Relaxed structures from a DFT study of Hf(N(CH3)2)3Cp adsorbed on Hf/N-terminated HfN(100)

They can include metastable forms and reference structures, such as a clean host or a free molecule. Learned potentials proposed many of the starting structures, and made any amorphous part.

A slab (C11H23Hf61N63), relaxed in rev-vdW-DF2 with the first 60 atoms held:
158
Lattice="13.205 0 0 -6.2141 11.6514 0 0 0 25" pbc="T T F"
N 0.01 0 6
Hf 8.166 0.388 6
N 3.117 0.777 6
Hf 11.273 1.165 6
N 6.224 1.554 6
Hf 1.175 1.942 6
N 9.331 2.33 6
Hf 4.282 2.719 6
N -0.767 3.107 6
Hf 7.389 3.495 6
N 2.34 3.884 6
Hf 10.496 4.272 6
N 5.447 4.661 6
Hf 0.398 5.049 6
N 8.554 5.437 6
Hf 3.505 5.826 6
N -1.544 6.214 6
Hf 6.613 6.603 6
N 1.563 6.991 6
Hf -3.485 7.379 6
N 4.671 7.768 6
Hf -0.378 8.156 6
N 7.778 8.544 6
Hf 2.729 8.933 6
N -2.32 9.321 6
Hf 5.836 9.71 6
N 0.787 10.098 6
Hf -4.262 10.486 6
N 3.894 10.875 6
Hf -1.155 11.263 6
Hf 0.01 0 8.265
N 8.166 0.388 8.265
Hf 3.117 0.777 8.265
N 11.273 1.165 8.265
Hf 6.224 1.554 8.265
N 1.175 1.942 8.265
Hf 9.331 2.33 8.265
N 4.282 2.719 8.265
Hf -0.767 3.107 8.265
N 7.389 3.495 8.265
Hf 2.34 3.884 8.265
N 10.496 4.272 8.265
Hf 5.447 4.661 8.265
N 0.398 5.049 8.265
Hf 8.554 5.437 8.265
N 3.505 5.826 8.265
Hf -1.544 6.214 8.265
N 6.613 6.603 8.265
Hf 1.563 6.991 8.265
N -3.485 7.379 8.265
Hf 4.671 7.768 8.265
N -0.378 8.156 8.265
Hf 7.778 8.544 8.265
N 2.729 8.933 8.265
Hf -2.32 9.321 8.265
N 5.836 9.71 8.265
Hf 0.787 10.098 8.265
N -4.262 10.486 8.265
Hf 3.894 10.875 8.265
N -1.155 11.263 8.265
Hf 8.175 0.354 10.537
Hf 11.262 1.142 10.528
Hf 1.178 1.939 10.526
Hf 4.282 2.721 10.53
Hf 7.392 3.496 10.528
Hf 10.495 4.273 10.524
Hf 0.415 5.069 10.528
Hf 3.497 5.849 10.524
Hf 6.605 6.606 10.534
Hf -3.484 7.377 10.529
Hf -0.344 8.164 10.534
Hf 5.81 9.706 10.523
Hf -4.264 10.486 10.53
Hf -1.139 11.253 10.52
N 3.126 0.772 10.565
N 6.231 1.546 10.564
N 9.329 2.318 10.563
N -0.767 3.107 10.572
N 2.341 3.891 10.556
N 5.442 4.667 10.57
N 8.553 5.438 10.553
N -1.533 6.222 10.561
N 1.568 6.992 10.574
N 4.661 7.773 10.617
N 7.769 8.546 10.568
N -2.31 9.318 10.562
N 0.777 10.103 10.563
N 3.895 10.87 10.575
N -6.211 11.646 10.553
Hf 2.714 8.941 10.671
Hf 3.108 0.782 12.708
Hf 6.22 1.567 12.706
Hf 9.332 2.346 12.703
Hf -0.759 3.102 12.707
Hf 2.353 3.873 12.705
Hf 5.461 4.65 12.714
Hf 8.555 5.438 12.712
Hf -1.555 6.205 12.7
Hf 7.794 8.537 12.712
Hf -2.333 9.319 12.706
Hf -6.19 11.645 12.704
N 8.167 0.42 12.825
N 11.285 1.17 12.815
N 0.4 5.035 12.814
N 3.521 5.806 12.772
Hf 4.695 7.752 12.814
N -0.402 8.14 12.813
N 5.859 9.703 12.761
N -1.173 11.275 12.777
N 1.173 1.943 12.854
N 4.285 2.718 12.865
N 7.395 3.495 12.865
N 10.505 4.267 12.854
N 6.618 6.599 12.861
Hf 1.571 6.986 12.873
N -3.481 7.374 12.866
Hf 0.782 10.102 12.864
N -4.26 10.483 12.865
Hf 3.898 10.874 12.874
N 2.728 8.933 13.088
H 6.285 11.148 15.03
H 2.441 4.795 15.118
H -1.61 10.205 15.112
N 0.514 10.228 15.136
H 5.752 0.463 15.179
N 1.728 6.816 15.16
H -0.408 6.919 15.182
N 4.171 10.798 15.157
H 7.537 0.542 15.325
H 9.218 0.931 15.331
H 3.707 6.05 15.32
H -0.845 8.588 15.277
H 5.806 9.434 15.284
H 10.971 1.17 15.444
H 0.263 5.307 15.477
Hf 2.486 9.085 15.468
C 5.548 10.47 15.541
C 2.678 5.784 15.593
C -0.763 9.636 15.568
C 0.44 11.619 15.613
C 10.144 0.489 15.723
C 0.413 6.384 15.68
H 5.748 10.637 16.614
H 6.529 0.023 16.71
H 2.634 5.585 16.679
H -0.913 9.717 16.66
H 10.077 0.486 16.828
H 0.294 6.539 16.768
H 4.482 7.647 17.585
C 3.605 8.289 17.64
C 3.598 9.703 17.744
H 1.912 6.844 17.832
C 2.254 7.868 17.773
H 4.473 10.337 17.779
C 1.431 9.001 17.878
C 2.269 10.15 17.854
H 0.354 8.987 18.012
H 1.956 11.184 17.964

A slab (C11H23Hf61N63), relaxed in rev-vdW-DF2 with the first 60 atoms held:
158
Lattice="13.205 0 0 -6.2141 11.6514 0 0 0 25" pbc="T T F"
N 0.01 0 6
Hf 8.166 0.388 6
N 3.117 0.777 6
Hf 11.273 1.165 6
N 6.224 1.554 6
Hf 1.175 1.942 6
N 9.331 2.33 6
Hf 4.282 2.719 6
N -0.767 3.107 6
Hf 7.389 3.495 6
N 2.34 3.884 6
Hf 10.496 4.272 6
N 5.447 4.661 6
Hf 0.398 5.049 6
N 8.554 5.437 6
Hf 3.505 5.826 6
N -1.544 6.214 6
Hf 6.613 6.603 6
N 1.563 6.991 6
Hf -3.485 7.379 6
N 4.671 7.768 6
Hf -0.378 8.156 6
N 7.778 8.544 6
Hf 2.729 8.933 6
N -2.32 9.321 6
Hf 5.836 9.71 6
N 0.787 10.098 6
Hf -4.262 10.486 6
N 3.894 10.875 6
Hf -1.155 11.263 6
Hf 0.01 0 8.265
N 8.166 0.388 8.265
Hf 3.117 0.777 8.265
N 11.273 1.165 8.265
Hf 6.224 1.554 8.265
N 1.175 1.942 8.265
Hf 9.331 2.33 8.265
N 4.282 2.719 8.265
Hf -0.767 3.107 8.265
N 7.389 3.495 8.265
Hf 2.34 3.884 8.265
N 10.496 4.272 8.265
Hf 5.447 4.661 8.265
N 0.398 5.049 8.265
Hf 8.554 5.437 8.265
N 3.505 5.826 8.265
Hf -1.544 6.214 8.265
N 6.613 6.603 8.265
Hf 1.563 6.991 8.265
N -3.485 7.379 8.265
Hf 4.671 7.768 8.265
N -0.378 8.156 8.265
Hf 7.778 8.544 8.265
N 2.729 8.933 8.265
Hf -2.32 9.321 8.265
N 5.836 9.71 8.265
Hf 0.787 10.098 8.265
N -4.262 10.486 8.265
Hf 3.894 10.875 8.265
N -1.155 11.263 8.265
Hf 8.169 0.358 10.536
Hf 11.259 1.147 10.536
Hf 1.167 1.948 10.519
Hf 4.28 2.725 10.53
Hf 7.395 3.493 10.525
Hf 10.499 4.27 10.526
Hf 0.408 5.07 10.531
Hf 3.495 5.855 10.531
Hf 6.599 6.617 10.521
Hf -3.476 7.382 10.528
N 4.675 7.765 10.542
Hf -0.344 8.17 10.539
Hf 5.808 9.707 10.529
Hf -4.266 10.492 10.525
Hf -1.133 11.255 10.5
N 3.123 0.777 10.562
N 6.229 1.55 10.557
N 9.327 2.318 10.575
N -0.768 3.111 10.568
N 2.341 3.895 10.556
N 5.444 4.67 10.558
N 8.551 5.443 10.561
N -1.533 6.224 10.568
N 1.562 6.992 10.579
N 7.775 8.549 10.553
N -2.309 9.325 10.554
N 0.788 10.1 10.629
N 3.882 10.86 10.641
N -6.212 11.648 10.57
Hf 2.731 8.923 10.676
Hf 0.023 0.013 12.719
Hf 3.108 0.789 12.701
Hf 6.209 1.585 12.707
Hf 9.332 2.348 12.723
Hf -0.773 3.103 12.711
Hf 2.339 3.869 12.699
Hf 5.456 4.65 12.696
Hf 8.566 5.438 12.707
Hf -1.558 6.212 12.712
Hf 7.792 8.551 12.7
Hf -2.345 9.327 12.694
N -1.201 11.297 12.7
N 8.153 0.419 12.801
N 0.39 5.041 12.822
N 3.521 5.801 12.808
N 6.648 6.588 12.786
Hf 4.723 7.758 12.814
N -0.394 8.17 12.825
N 5.881 9.723 12.776
N 11.271 1.168 12.868
N 1.168 1.952 12.856
N 4.277 2.725 12.863
N 7.395 3.503 12.86
N 10.502 4.274 12.86
Hf 1.571 6.987 12.896
N -3.481 7.38 12.863
N -4.26 10.498 12.859
Hf 3.906 10.887 12.875
N 2.724 8.905 12.992
Hf 0.751 10.141 12.973
N 0.083 10.578 15.03
H 5.793 1.004 15.062
N 5.021 7.694 15.1
H 7.131 7.971 15.062
H -1.563 9.229 15.1
H 7.559 0.604 15.222
H 2.785 5.145 15.16
H 4.463 5.646 15.232
N 1.603 6.924 15.176
H 6.155 9.495 15.193
H -2.007 10.979 15.184
Hf 3.049 8.751 15.279
H 6.214 5.961 15.373
H -0.488 6.573 15.448
C 6.552 0.265 15.493
C 6.216 8.446 15.507
C -1.239 10.219 15.485
H 1.086 4.923 15.642
C 5.206 6.337 15.642
H 0.036 8.284 15.564
C 1.958 5.602 15.719
C 0.316 7.26 15.805
H 8.958 0.022 16.562
H 6.415 0.389 16.59
H 6.386 8.402 16.599
H -1.315 10.144 16.594
H 5.129 6.308 16.746
H 2.25 5.65 16.787
H 0.356 7.149 16.905
H 5.143 10.575 16.95
C 2.916 10.662 16.911
C 4.192 10.085 17.139
C 1.934 9.716 17.311
H 0.859 9.852 17.271
C 3.998 8.789 17.675
C 2.608 8.551 17.768
H 4.777 8.089 17.966
H 2.142 7.65 18.16

A slab (C11H23Hf61N63), relaxed in rev-vdW-DF2 with the first 60 atoms held:
158
Lattice="13.205 0 0 -6.2141 11.6514 0 0 0 25" pbc="T T F"
N 0.01 0 6
Hf 8.166 0.388 6
N 3.117 0.777 6
Hf 11.273 1.165 6
N 6.224 1.554 6
Hf 1.175 1.942 6
N 9.331 2.33 6
Hf 4.282 2.719 6
N -0.767 3.107 6
Hf 7.389 3.495 6
N 2.34 3.884 6
Hf 10.496 4.272 6
N 5.447 4.661 6
Hf 0.398 5.049 6
N 8.554 5.437 6
Hf 3.505 5.826 6
N -1.544 6.214 6
Hf 6.613 6.603 6
N 1.563 6.991 6
Hf -3.485 7.379 6
N 4.671 7.768 6
Hf -0.378 8.156 6
N 7.778 8.544 6
Hf 2.729 8.933 6
N -2.32 9.321 6
Hf 5.836 9.71 6
N 0.787 10.098 6
Hf -4.262 10.486 6
N 3.894 10.875 6
Hf -1.155 11.263 6
Hf 0.01 0 8.265
N 8.166 0.388 8.265
Hf 3.117 0.777 8.265
N 11.273 1.165 8.265
Hf 6.224 1.554 8.265
N 1.175 1.942 8.265
Hf 9.331 2.33 8.265
N 4.282 2.719 8.265
Hf -0.767 3.107 8.265
N 7.389 3.495 8.265
Hf 2.34 3.884 8.265
N 10.496 4.272 8.265
Hf 5.447 4.661 8.265
N 0.398 5.049 8.265
Hf 8.554 5.437 8.265
N 3.505 5.826 8.265
Hf -1.544 6.214 8.265
N 6.613 6.603 8.265
Hf 1.563 6.991 8.265
N -3.485 7.379 8.265
Hf 4.671 7.768 8.265
N -0.378 8.156 8.265
Hf 7.778 8.544 8.265
N 2.729 8.933 8.265
Hf -2.32 9.321 8.265
N 5.836 9.71 8.265
Hf 0.787 10.098 8.265
N -4.262 10.486 8.265
Hf 3.894 10.875 8.265
N -1.155 11.263 8.265
Hf 8.155 0.365 10.528
Hf 11.276 1.163 10.526
Hf 1.175 1.944 10.53
Hf 4.285 2.719 10.529
Hf 7.388 3.496 10.523
Hf 10.512 4.293 10.528
Hf 0.39 5.072 10.524
Hf 3.499 5.83 10.534
Hf 6.614 6.6 10.529
Hf -3.451 7.387 10.535
Hf 2.704 8.929 10.523
Hf 5.833 9.709 10.53
Hf -4.246 10.476 10.52
Hf -1.146 11.229 10.536
N 3.124 0.769 10.563
N 6.222 1.541 10.563
N 9.331 2.33 10.572
N -0.765 3.115 10.555
N 2.335 3.89 10.569
N 5.446 4.661 10.553
N 8.564 5.445 10.562
N -1.539 6.215 10.575
N 1.554 6.997 10.616
N 4.662 7.769 10.569
N 7.788 8.541 10.563
N -2.33 9.327 10.563
N 0.788 10.093 10.575
N 3.888 10.87 10.554
N -6.196 11.646 10.565
Hf -0.393 8.165 10.671
Hf 0.001 0.005 12.708
Hf 3.113 0.79 12.706
Hf 6.226 1.568 12.702
Hf 9.339 2.325 12.708
Hf -0.754 3.097 12.705
Hf 2.354 3.873 12.713
Hf 5.448 4.66 12.712
Hf 8.542 5.429 12.701
Hf 4.687 7.76 12.713
Hf 7.764 8.541 12.706
Hf 3.908 10.868 12.704
N 8.178 0.393 12.815
N 10.498 4.259 12.815
N 0.414 5.031 12.767
Hf 1.588 6.976 12.812
N -3.511 7.364 12.819
N 2.752 8.927 12.765
N -4.28 10.497 12.776
N -1.153 11.293 12.821
N 11.271 1.167 12.854
N 1.178 1.941 12.865
N 4.288 2.718 12.865
N 7.398 3.49 12.853
N 3.511 5.822 12.861
Hf -1.538 6.21 12.874
N 6.617 6.597 12.866
Hf -2.325 9.324 12.863
N 5.838 9.707 12.865
Hf 0.792 10.095 12.874
N -0.379 8.156 13.088
H -0.653 4.006 15.086
H -4.71 9.444 15.127
N -2.586 9.474 15.136
H 3.16 10.353 15.067
H -3.562 11.361 15.143
N -1.361 6.029 15.161
H 9.711 6.164 15.239
N 1.043 10.02 15.16
H 6.121 0.177 15.27
H 0.618 5.255 15.304
H -3.939 7.832 15.304
H 2.663 8.643 15.296
H -1.777 11.443 15.307
H 7.87 0.382 15.461
H 10.365 4.533 15.465
Hf -0.629 8.307 15.471
C -0.412 4.988 15.574
C -3.858 8.883 15.584
C 2.412 9.678 15.563
C -2.663 10.872 15.591
C -2.669 5.6 15.698
C 0.805 11.371 15.708
H 2.595 9.825 16.642
H -0.454 4.769 16.656
H -3.997 8.976 16.677
H -2.802 10.944 16.686
H -2.754 5.719 16.795
H 0.684 11.382 16.808
H 1.457 7.007 17.59
C 0.536 7.582 17.644
H -1.048 6.018 17.816
C -0.781 7.065 17.766
C 0.425 8.993 17.76
H 1.249 9.691 17.807
C -1.687 8.134 17.87
C -0.933 9.34 17.865
H -2.761 8.04 17.994
H -1.318 10.348 17.984

A slab (C11H23Hf61N63), relaxed in rev-vdW-DF2 with the first 60 atoms held:
158
Lattice="13.205 0 0 -6.2141 11.6514 0 0 0 25" pbc="T T F"
N 0.01 0 6
Hf 8.166 0.388 6
N 3.117 0.777 6
Hf 11.273 1.165 6
N 6.224 1.554 6
Hf 1.175 1.942 6
N 9.331 2.33 6
Hf 4.282 2.719 6
N -0.767 3.107 6
Hf 7.389 3.495 6
N 2.34 3.884 6
Hf 10.496 4.272 6
N 5.447 4.661 6
Hf 0.398 5.049 6
N 8.554 5.437 6
Hf 3.505 5.826 6
N -1.544 6.214 6
Hf 6.613 6.603 6
N 1.563 6.991 6
Hf -3.485 7.379 6
N 4.671 7.768 6
Hf -0.378 8.156 6
N 7.778 8.544 6
Hf 2.729 8.933 6
N -2.32 9.321 6
Hf 5.836 9.71 6
N 0.787 10.098 6
Hf -4.262 10.486 6
N 3.894 10.875 6
Hf -1.155 11.263 6
Hf 0.01 0 8.265
N 8.166 0.388 8.265
Hf 3.117 0.777 8.265
N 11.273 1.165 8.265
Hf 6.224 1.554 8.265
N 1.175 1.942 8.265
Hf 9.331 2.33 8.265
N 4.282 2.719 8.265
Hf -0.767 3.107 8.265
N 7.389 3.495 8.265
Hf 2.34 3.884 8.265
N 10.496 4.272 8.265
Hf 5.447 4.661 8.265
N 0.398 5.049 8.265
Hf 8.554 5.437 8.265
N 3.505 5.826 8.265
Hf -1.544 6.214 8.265
N 6.613 6.603 8.265
Hf 1.563 6.991 8.265
N -3.485 7.379 8.265
Hf 4.671 7.768 8.265
N -0.378 8.156 8.265
Hf 7.778 8.544 8.265
N 2.729 8.933 8.265
Hf -2.32 9.321 8.265
N 5.836 9.71 8.265
Hf 0.787 10.098 8.265
N -4.262 10.486 8.265
Hf 3.894 10.875 8.265
N -1.155 11.263 8.265
Hf 8.175 0.354 10.535
Hf 11.263 1.142 10.528
Hf 1.179 1.94 10.526
Hf 4.282 2.721 10.53
Hf 7.392 3.496 10.529
Hf 10.495 4.273 10.524
Hf 0.414 5.069 10.528
Hf 3.497 5.85 10.523
Hf 6.606 6.607 10.534
Hf -3.485 7.377 10.529
Hf -0.344 8.164 10.536
Hf 5.811 9.706 10.524
Hf -4.264 10.486 10.53
Hf -1.139 11.253 10.52
N 3.126 0.772 10.565
N 6.232 1.546 10.563
N 9.329 2.318 10.562
N -0.767 3.107 10.572
N 2.342 3.892 10.554
N 5.442 4.667 10.569
N 8.553 5.438 10.553
N -1.534 6.221 10.563
N 1.568 6.992 10.575
N 4.661 7.773 10.616
N 7.769 8.546 10.569
N -2.31 9.318 10.563
N 0.777 10.104 10.563
N 3.895 10.87 10.575
N -6.21 11.647 10.555
Hf 2.714 8.941 10.671
Hf 3.108 0.782 12.708
Hf 6.22 1.566 12.706
Hf 9.333 2.345 12.701
Hf -0.759 3.102 12.708
Hf 2.353 3.874 12.704
Hf 5.462 4.65 12.713
Hf 8.555 5.437 12.712
Hf -1.556 6.206 12.702
Hf 7.793 8.537 12.714
Hf -2.334 9.318 12.706
Hf -6.189 11.645 12.705
N 8.168 0.417 12.817
N 11.286 1.17 12.815
N 0.4 5.036 12.815
N 3.522 5.808 12.764
Hf 4.695 7.753 12.812
N -0.404 8.14 12.822
N 5.859 9.705 12.768
N -1.174 11.274 12.776
N 1.173 1.944 12.854
N 4.286 2.718 12.865
N 7.396 3.494 12.866
N 10.505 4.267 12.853
N 6.618 6.599 12.861
Hf 1.567 6.987 12.874
N -3.482 7.374 12.865
Hf 0.781 10.1 12.863
N -4.26 10.484 12.865
Hf 3.9 10.871 12.873
N 2.728 8.933 13.088
H 5.768 0.498 15.125
H 2.457 4.771 15.057
H -1.595 10.234 15.149
N 0.529 10.262 15.136
H 6.255 11.129 15.094
H 9.235 0.974 15.224
N 1.756 6.796 15.16
N 4.136 10.802 15.161
H 7.553 0.58 15.297
H 3.733 6.012 15.293
H -0.374 6.954 15.284
H -0.825 8.622 15.314
H 5.75 9.42 15.306
H 10.979 1.158 15.469
H 0.264 5.31 15.457
Hf 2.477 9.08 15.471
C 6.665 0.012 15.58
C 2.701 5.747 15.558
C -0.738 9.672 15.596
C 5.5 10.454 15.578
C 10.113 0.508 15.694
C 0.453 6.37 15.712
H 2.655 5.509 16.635
H 6.521 0.094 16.673
H -0.864 9.762 16.692
H 5.668 10.591 16.661
H 9.954 0.53 16.788
H 0.395 6.463 16.813
H 4.626 7.886 17.59
C 3.675 8.411 17.644
H 2.18 6.763 17.8
C 2.389 7.822 17.756
C 3.487 9.813 17.768
H 4.272 10.556 17.821
C 1.425 8.84 17.863
C 2.113 10.085 17.873
H 0.356 8.687 17.98
H 1.673 11.069 18
